Simulation summary

optB88-vdW run on Al6 Cu1 Pt3(112̄0) surface in P3m1, slab thickness = 8.4 Å finished: theoretical electronic band gap = 0.0 eV